Calculated properties

| Formula | Case | Theory | Remark | Result |
|---|---|---|---|---|
| polar orthorhombic Hf0.5Zr0.5O2 (space group 29) with cation-site Y at 12.5% and compensating O vacancies on 3.12% of the O sublattice | lattice-matched to the polar phase's (111) plane under -2% biaxial strain, own minimum-energy orientation, cation disorder from a single Hf14Zr14Y4O62 SQS | r2SCAN+rVV10 | - | volume/cation 33.61 Å3; average biaxial film stress σf (compressive negative) -6.0 GPa |
| polar Pca2₁ phase of HfO2 doped with C on 1.56% of anion sites and compensated by vacancies on 1.56% of O sites | no applied stress, Hf32CO62 supercell, polarity inversion in 32 f.u. via the lowest-energy unconstrained route found | r2SCAN+rVV10 | - | V‡ per cation site 33.22 Å3; calculated band gap (at the transition state) 3.48 eV |
| AlN in the flat-layer P6_3/mmc-type hexagonal structure (planarity imposed), with B on 4.17% and Lu on 4.17% of cation sites | stress-free, Al44B2Lu2N48 SQS supercell, one configuration | r2SCAN+rVV10 | - | volume/cation 19.67 Å3; c/a ratio 1.292 |
| Ge,Ti co-doped antipolar orthorhombic Pbca Hf0.5Zr0.5O2 with 6.25% Ge and 6.25% Ti on the cation sites | stress-free, Hf14Zr14Ge2Ti2O64 SQS supercell, one configuration | r2SCAN+rVV10 | - | volume/cation 32.58 Å3 |
| antipolar Pbca-HfO2 with 6.25% of the host cations replaced by tin | lattice-matched to the polar phase's (111) plane under +2% biaxial strain, own minimum-energy orientation, cation disorder from a single Hf30Sn2O64 SQS | r2SCAN+rVV10 | - | volume/cation 33.74 Å3; average biaxial film stress σf (compressive negative) 8.8 GPa |
| polar orthorhombic (Pca21) Hf0.75Zr0.25O2 with Sr on 3.12% of the cation sites and compensating vacancies on 1.56% of the O sites | stress-free, one quasi-random Hf23Zr8SrO63 cell, uniform polarization reversal through the tetragonal structure | r2SCAN+rVV10 | - | V‡ per cation site 33.60 Å3; calculated band gap (at the transition state) 4.21 eV |
| wurtzite GaN with Be on 25% of the cation sites and Zr on 25% of the cation sites | stress-free, one quasi-random Ga24Be12Zr12N48 cell | r2SCAN+rVV10 | - | volume/cation 22.64 Å3; c/a ratio 1.549; average internal structural parameter u 0.3972 |
| polar orthorhombic (Pca21) HfO2 with Cr on 12.5% of the cation sites and compensating vacancies on 3.12% of the O sites | stress-free, one quasi-random Hf28Cr4O62 cell, lowest unconstrained path found for polarization reversal in 32 formula units | r2SCAN+rVV10 | the saddle is unconfirmed | V‡ per cation site 32.97 Å3; calculated band gap (at the transition state) 1.57 eV |
| polar Pca2₁ orthorhombic ZrO2 | biaxial strain -3% in the (011) film plane, domain-wall-free polarization switching through the t-phase | r2SCAN+rVV10 | - | V‡ per cation site 33.02 Å3; calculated band gap (at the transition state) 4.50 eV |
| Al/H co-substituted polar orthorhombic ZrO2, Al at 3.12% of the cation sublattice and H at 1.56% of the anion sublattice | unstressed, one Zr31AlO63H SQS, +P to −P along the lowest unconstrained path located, 32 f.u. switched | r2SCAN+rVV10 | - | V‡ per cation site 33.82 Å3; calculated band gap (at the transition state) 4.42 eV |
| wurtzite Al0.75Sc0.25N with O on 6.25% of the anion sites and compensating vacancies on 2.08% of the cation sites | (0001) film at +3% biaxial strain, one quasi-random Al35Sc12N45O3 cell, lowest unconstrained path found for polarization reversal in 48 formula units | r2SCAN+rVV10 | - | V‡ per cation site 22.87 Å3; c/a ratio in the transition-state geometry 1.446; calculated band gap (at the transition state) 3.14 eV |
| cubic rocksalt (B1) AlN with boron and lanthanum substituting 4.17% and 4.17% of the cations, respectively | stress-free, Al44B2La2N48 SQS supercell, one configuration | r2SCAN+rVV10 | - | volume/cation 17.56 Å3 |